Calculated properties

BrCl2F4IK4 (Amm2, orthorhombic), biaxial ε∥ = -4.5%, (001) plane by rev-vdW-DF2 => average volume per atom 23.3 Å³ per atom
AsCaGeRu2 (I4mm, tetragonal), in the SrRu2GeAs lattice by PBEsol => electronic DOS in a window of about ±0.2 eV centered on the Fermi energy 0.573 states/eV per atom, polarization-averaged intraband plasma energy 3.700 eV, ab-plane unscreened plasma frequency 3.442 eV, free-carrier plasma energy in the c direction 4.169 eV, ρ0λ averaged over transport directions 15.99 10⁻¹⁶ Ω m², resistivity–mean free path product in the basal plane 18.24 10⁻¹⁶ Ω m²
GaVO4 (I-4) by PBEsol (remark: doubtful: two programs disagree under PBEsol) => electron effective mass m* 2.34 m0
In4Sn (C2/m) by PBEsol => average volume per atom 25.7 Å³ per atom
AuInSb2 (P4mm) by HISS+SOC => electronic DOS in a window of about ±0.2 eV centered on the Fermi energy 0.339 states/eV per atom
Sc2CdGa3 (P3m1) by r2SCAN => average volume per atom 18.7 Å³ per atom
BCdCl2O3RbZn (R3, rhombohedral) by PBEsol => directionally averaged hole effective mass (harmonic mean) 2.317 m0, arithmetic mean of the Voigt and Reuss shear moduli 10.90 GPa, polycrystalline Young's modulus (Hill) 28.92 GPa, highest Γ-point phonon frequency of the simulation cell 1240 cm-1, ΔH_mix relative to RbZn2BO3Cl2 (R32) and RbCd2BO3Cl2 (R32) -1.244 meV atom⁻¹, VRH Poisson's ratio 0.327
Ti2Ag3 (C2/m) by PBEsol (remark: doubtful: two programs disagree under PBEsol) => electronic DOS in a window of about ±0.2 eV centered on the Fermi energy 0.959 states/eV per atom, maximum atom-resolved spin moment 0.869 Bohr magnetons
CdTe2Zn (P-4m2, tetragonal) by HISS => calculated minimum direct band gap 2.146 eV
Ni5V (C2/m, monoclinic) by HSE06 => ΘD (elastic) 478.0 K
HgMg5O6 (P2/m, monoclinic) by mBJ => directionally averaged hole effective mass (harmonic mean) 1.425 m0
Ca2LuO6W (C2/m, monoclinic) by r²SCAN+D3(BJ)-ATM => electronic DOS in a window of about ±0.2 eV centered on the Fermi energy 0.447 states/eV per atom
Al2As2InP (P3m1, trigonal), [0001] axis strained uniaxially by +2% by GFN1-xTB (tight binding) => elastic strain energy 2.449 meV atom⁻¹, applied uniaxial stress (σ > 0 for tension) 1.750 GPa
Hf3Mg3NiPd5 (Cmm2, orthorhombic) by HSE06 => electronic DOS in a window of about ±0.4 eV centered on the Fermi energy 0.438 states/eV per atom
IrSn2 (I4/mcm) by rSCAN => calculated energy band gap 0.00 eV; vs experiment: IrSn2 (Fm-3m): band gap = 0 eV (a metal, no gap)
Al4LuS8Sc (C2/m, monoclinic), in the LuScIn4S8 lattice by LDA => electronic DOS in a window of about ±0.4 eV centered on the Fermi energy 0.405 states/eV per atom
AuKS (Cmcm, orthorhombic) by PET-OMat-S (machine-learned potential) (remark: doubtful: it relaxed to a cell whose proportions differ from the given one's by over 8%) => direction-averaged lattice contribution to the thermal conductivity at 300 K 0.880 W m⁻¹ K⁻¹, direction-averaged lattice contribution to the thermal conductivity at 300 K with every element isotopically pure 0.883 W m⁻¹ K⁻¹
Zr2HfTi3O2 (Imm2) by PBEsol => average volume per atom 15.1 Å³ per atom
Al3As2BN2 (Cm, monoclinic) by r2SCAN => average volume per atom 14.0 Å³ per atom
CoCuP4W2 (P-3m1, trigonal) by PBEsol => electronic DOS in a window of about ±0.2 eV centered on the Fermi energy 0.422 states/eV per atom, arithmetic mean of the Voigt and Reuss shear moduli 102.0 GPa, polycrystalline Young's modulus (Hill) 262.0 GPa, C11 322.1 GPa, C12 142.4 GPa, C13 141.2 GPa
SrMgPCl (P3m1) by PBEsol => directionally averaged hole effective mass (harmonic mean) 0.543 m0, arithmetic mean of the Voigt and Reuss shear moduli 21.53 GPa, polycrystalline Young's modulus (Hill) 55.72 GPa, C11 86.94 GPa, C12 23.68 GPa
D019 Ir3Mo, biaxial ε∥ = +1.5%, (0001) plane by HSE06 (remark: without LO-TO splitting) => maximum zone-center phonon frequency (no LO-TO splitting) 217 cm-1
LaZn2Al2 (P4/mmm), on the lattice of SrZn2Al2 by MACE-MPA-0 (machine-learned potential) => lowest optical-branch frequency at the BZ center (negative for an imaginary mode) 97.32 cm-1
Ba2BrN2 (C2/c, monoclinic) by HSE06 => lowest optical-branch frequency at the BZ center (negative for an imaginary mode) 67.66 cm-1
Ag8HfZr3 (Immm, orthorhombic) by HSE06 => average volume per atom 18.9 Å³ per atom
CuMg3Pt2 (Cmmm, orthorhombic) by PET-OMat-S (machine-learned potential) => lowest optical-branch frequency at the BZ center (negative for an imaginary mode) 64.66 cm-1
tricopper silicide (Cu3Si) (P4/mmm, tetragonal) by HSE06 => average volume per atom 12.3 Å³ per atom
BCNa (P-6m2, hexagonal) by HSE06 => average volume per atom 9.5 Å³ per atom
Br2ClCs2I3S (Fmm2, orthorhombic) by r2SCAN => electron effective mass m* 0.38 m0
GaN4Sc3 (Cmmm, orthorhombic) by PET-OMAD-S (machine-learned potential) => direction-averaged lattice contribution to the thermal conductivity at 300 K 6.333 W m⁻¹ K⁻¹, direction-averaged lattice contribution to the thermal conductivity at 300 K with every element isotopically pure 6.343 W m⁻¹ K⁻¹
HfLiRhSi (F-43m, cubic) by PET-MAD-S 1.6 (machine-learned potential) => average volume per atom 14.4 Å³ per atom
SrZn2AgGa (I4mm) by PET-MAD-S 1.6 (machine-learned potential) => C44 23.32 GPa, VRH Poisson's ratio 0.332, polycrystalline longitudinal sound velocity 3.696 km/s, transverse acoustic velocity vT in polycrystalline form 1.852 km/s, ΘD (elastic) 224.4 K